First-principles data

Task: estimate the DFT-r2SCAN result for the tetragonal ScNiSr2PO3 (100) surface [P4/nmm, tetragonal] (ScNiSr2PO3 termination above ScNiSr2PO3).
Answer: surface energy γ 0.9 J m-2

Q: What does DFT-r2SCAN give for the rhombohedral Zr2Mg (01-12) surface [R-3m, rhombohedral] (half a plane of Mg termination above Zr)?
A: The surface energy γ is 1.5 J m-2.